DFT results

- BaUO4 in Pbcm, at 600 K: r2SCAN lattice thermal conductivity 1.6 W/(m K), isotopically pure lattice thermal conductivity 1.6 W/(m K), lattice thermal conductivity in 100 nm grains 1.4 W/(m K), lattice thermal diffusivity 0.65 mm²/s, isochoric heat capacity 2.42 MJ/(m³ K), heat capacity weighted anharmonic linewidth percent of frequency 5.8